With PBE0-D3(BJ)//ωB97X-D3(BJ), we obtain for gaseous FeOCl⁺ (quintet, cation of: chlorooxoiron) (remark: the triplet is spin-contaminated, so the true gap may differ much) a triplet–quintet electronic energy gap, E(triplet) − E(quintet) of 0.50 eV.
With r2SCAN-D4//ωB97X-D3(BJ), we obtain for gaseous RuF(NH2) (name: amidofluororuthenium) a triplet–quintet electronic energy gap, E(triplet) − E(quintet) of 0.45 eV.
With PBE0-D3(BJ)//ωB97X-D3(BJ), we obtain for gaseous FeBr(CO)3⁺ (quintet, cation of: bromotricarbonyliron) a triplet–quintet electronic energy gap, E(triplet) − E(quintet) of 0.31 eV.
Calculations on gaseous RuF3⁻ (quintet, anion of: ruthenium trifluoride) with B2GP-PLYP-D3(BJ)//ωB97X-D3(BJ) yield a triplet–quintet electronic energy gap, E(triplet) − E(quintet) of 0.38 eV.
Calculations on gaseous CoS2⁻ (quintet, anion of: cobalt disulfide) with B2GP-PLYP-D3(BJ)//ωB97X-D3(BJ) (remark: the triplet is spin-contaminated, so the true gap may differ much; a ground state's spin is unsure) yield a triplet–quintet electronic energy gap, E(triplet) − E(quintet) of 0.58 eV.
With r2SCAN-D4//ωB97X-D3(BJ), we obtain for gaseous Fe(CO) (name: carbonyliron) (remark: the triplet is spin-contaminated, so the true gap may differ much; a ground state's spin is unsure; the neutral has a lower form) a triplet–quintet electronic energy gap, E(triplet) − E(quintet) of 0.19 eV.